Computed values

Task: estimate the r2SCAN result for a Ga atom (with a share of the trapped electrons; neighbours O at 1.90, 1.91 and 1.91 Å; nearest metal Ga at 2.54 Å; 1.88 Å from the defect) at an O vacancy (charge 0; the missing O was bonded to 3 Ga; nearest metals Ga at 1.5 Å, Ga at 1.9 Å, Ga at 2.1 Å, Zn at 3.2 Å and Zn at 3.6 Å) in a-Ga-Zn-O (cation ratio Ga:Zn = 1:1) (remark: a learned potential made the glass; includes a lasting rearrangement of the glass).
Answer: Δn_s in the atomic sphere relative to the same atom without the defect 0.12

Q: What does r2SCAN+rVV10 give for ferroelectric orthorhombic (Pca2_1) HfO2 with 3.12% uncompensated oxygen vacancies (per O site) (film normal (001), -2% biaxial strain, Hf32O62 supercell, collective polarization reversal through the tetragonal phase) (remark: not checked against measurements)?
A: The energy barrier to polarisation reversal, ΔE_b is 82.1 meV per formula unit, the end-point energy difference of the switching path (final minus initial) at fixed dopant arrangement is 0.0 meV per formula unit and the spontaneous polarisation along c, taken as half the switched charge is 60.9 μC/cm2.

Q: What does HSE06 ΔSCF on r2SCAN+rVV10 geometries give for a surface Zr atom (bonded to 7 O, and to O of the adsorbate; 1.7 Å below the adsorbate-free surface's top heavy atom) beside adsorbed atomic O on OH-terminated m-ZrO2(-111) (4.5 bridging OH nm⁻²) (coverage 0.75 × 10¹⁴ cm⁻²) (remark: its lab check passed, but had no case like this; its calibration, in a metal, may not carry over; a bond of the surface opens; less sure for a transition metal in a compound)?
A: The Zr 3d5/2 core-level binding energy (CLBE, from the surface's pre-adsorption vacuum level, aligned to one measured peak) is 186.32 eV.

Q: What does r2SCAN give for an In atom (bonded to 5 O; to 6 O without the defect; 2.56 Å from the defect) at an O vacancy (charge +2; the missing O was bonded to 1 In and 3 Zn; nearest metals Zn at 2.0 Å, Zn at 2.2 Å, Zn at 2.5 Å, In at 2.6 Å and In at 3.3 Å) in a-In-Zn-O (cation ratio In:Zn = 1:5) (remark: such values missed their lab check, which had only other elements; a learned potential made the glass; the sign means little, as η is near 1)?
A: The ¹¹⁵In quadrupole coupling C_Q (eQV_zz/h) is -150 MHz and the quadrupolar asymmetry parameter η_Q is 0.99.

Q: What does r2SCAN on r2SCAN+rVV10 geometries give for an O atom (in CH4GaO; bonded to H and Ga, and to Zn of the surface) of the adsorbed product of the step O-GaMe2* + H2O → O-GaMe(OH)* + CH4 (earlier: GaMe3 binds at O-H and loses Me as CH4) on hydroxylated w-ZnO(0001) with a bridging OH coverage of 5.6 nm⁻² (coverage 0.92 × 10¹⁴ cm⁻²) (remark: the slab has an unscreened polarization field; the product may have lower forms)?
A: The net Bader charge of the oxygen atom in the ground state is -1.29 e, the atoms-in-molecules (AIM) charge on O with the core vacancy present and its charge counted is -0.81 e and the number of electrons gained by the adsorbate on core-hole formation from Bader analysis, which overestimates the charge transfer is 0.25.

Task: estimate the PBEsol result for layered perovskite Sr4Ti3O10 (Ruddlesden-Popper) with 1 K in place of Sr and 1 Ta in place of Ti for every 2 formula units (lowest-energy arrangement found, stress-free, in C2, axes from the undistorted RP structure with a ≤ b) (remark: the same calculation in r2SCAN+rVV10 missed its lab check; the cell is polar, so this may be a frozen ferroelectric's response).
Answer: frequency of the soft mode polarized along a 104 cm⁻¹, soft-mode frequency (E ∥ b) 102 cm⁻¹, wavenumber of the soft transverse optical phonon polarised along c 232 cm⁻¹, proportion of the ionic dielectric response along a arising from the soft phonon 0.13, proportion of the ionic dielectric response along b arising from the soft phonon 0.10 and soft-mode share of the c-axis lattice permittivity 0.12

Q: What does r2SCAN+rVV10//rev-vdW-DF2 give for the splitting of surface-bound BOC(CH3)(CHC(CH3)(O)) into surface-bound acac and one B adatom on the (111) face of Mo (acac: acetylacetonate) (remark: the same calculation in rev-vdW-DF2 missed its lab check)?
A: The intrinsic activation energy of the surface step, from the adsorbed reactant is 0.89 eV.

Task: estimate the TASK result for O-vacancy defect near the interface of an amorphous La2O3 film on amorphous HfO2 (within a-HfO2, 4.1 Å beyond interface 2, first shell of 3 Hf) (remark: one site in one model; the same calculation in HSE06 missed its lab check).
Answer: (+1/0) charge transition level above the VBM of amorphous La2O3 2.91 eV and (0/-2) charge transition level above the VBM of amorphous La2O3 3.82 eV

Q: What does r2SCAN ΔSCF give for a Ga atom (neighbours O at 1.82, 1.83 and 1.84 Å; H at 1.59 Å; nearest metal In at 2.84 Å; 1.59 Å from the defect) at an O vacancy holding one H (charge +1; as H on metal; the missing O was bonded to 2 In, 1 Ga and 1 Zn; nearest metals Ga at 1.8 Å, Zn at 2.3 Å, In at 2.6 Å, In at 2.9 Å and In at 3.1 Å) in amorphous indium gallium zinc oxide with an atomic ratio of In:Ga:Zn = 3:1:1 (remark: not checked against measurements; a learned potential made the glass; without the cell's charged background, about 0.2 eV higher per unit of positive charge)?
A: The gallium 2p core-level binding energy minus its mean value in the film without defects is -0.15 eV.

Task: estimate the ωB97M-V//ωB97X-D3(BJ) result for the gas-phase dissociation PtMe2(PMe3)⁻ → PtMe(PMe3) + CH3⁻ (remark: not checked against measurements).
Answer: dissociation energy D_0 2.63 eV

Task: estimate the r2SCAN ΔSCF result for an O atom (neighbours In at 2.11 Å (which has 5 O), In at 2.14 Å (6 O), In at 2.18 Å (5 O); 3.76 Å from the defect) at an O vacancy with one H 2.5 Å away (charge -1; as H on metal; the missing O was bonded to 3 In; the metals nearest to the vacant site are In at 1.7 Å, In at 2.0 Å, In at 2.5 Å, In at 3.3 Å and In at 4.0 Å) in amorphous In2O3 (remark: not checked against measurements; a learned potential made the glass; it may ionize in a larger cell; metals trap two of the electrons, and in HSE06 such forms are almost never as stable as charge +1; without the cell's charged background, about 0.2 eV higher per unit of positive charge).
Answer: oxygen 1s core-level binding energy minus its mean value in the film without defects -0.49 eV

Task: estimate the r2SCAN result for chlorine interstitial (Cl_i) in a-In-Ga-Zn-O with In:Ga:Zn = 4:2:3 (remark: a learned potential made the glass; not checked against measurements; a lower hop is often missed; one hop doesn't show how mobile it is).
Answer: site-to-site σ of the lowest single-hop barrier, Cl moving in charge state -1 0.33 eV

Q: What does r2SCAN ΔSCF on r2SCAN+rVV10 geometries give for an F atom (bonded to Hf of the surface; accepting 2 H bonds from O) of reacted HF (split into F (on Hf) and H (on O)) on HfO2(-111) (monoclinic, hydroxylated, 2.3 terminal OH + 2.3 bridging OH + 2.3 H2O per nm²) (coverage 0.76 × 10¹⁴ cm⁻²) (remark: not checked against measurements; other products may be lower)?
A: The F 1s BE shift (reference: F attached to H in HF vapor) is -4.86 eV, the initial-state component of the F 1s binding energy shift with respect to F bound to H in gaseous HF is -1.22 eV and the final-state contribution to the F 1s core-level shift relative to F bonded to H in gas-phase HF is -3.64 eV.

Q: What does r2SCAN+rVV10 give for the band of the C-C stretch of CH3 bonded to C (the lower in wavenumber of 2 such; one mode per cell) at the reacting site after the step O-H* + Ru(EtCp)(dmpd) → O-Ru(dmpd)* + EtCpH (dmpd = 2,4-dimethylpentadienyl) on α-cristobalite SiO2(101) with 4.9 single silanols per nm² (1.6 nm² cell) (remark: such values missed their lab check in r2SCAN+rVV10; the product may have lower forms)?
A: The vibrational frequency in the harmonic approximation is 883 cm⁻¹.

Q: What does rev-vdW-DF2 give for WOCl4 adsorbed on Si-terminated tetragonal WSi2(112) precovered with 7.2 H per nm² (1.24 nm² cell) (remark: this method missed its lab check on clean surfaces; the layer rearranges into a higher form than its reference, and a lower one may exist)?
A: The E_ad (negative = bound) is -1.62 eV.

Q: What does LAK on r2SCAN geometries give for a Ga atom (neighbours O at 1.82, 1.85, 1.86 and 1.86 Å; nearest metal Ga at 2.94 Å; 3.04 Å from the defect) at interstitial H (charge +1; as a hydroxyl; nearest metals Zn at 2.4 Å, Zn at 2.5 Å, Ga at 2.6 Å, Zn at 2.7 Å and Ga at 3.0 Å) in a-Ga-Zn-O (cation ratio Ga:Zn = 2:1) (remark: such values missed their lab check; a learned potential made the glass; includes a lasting rearrangement of the glass; the sign means little, as η is near 1)?
A: The ⁷¹Ga quadrupolar coupling constant C_Q is -12.2 MHz and the quadrupolar asymmetry parameter η_Q is 0.98.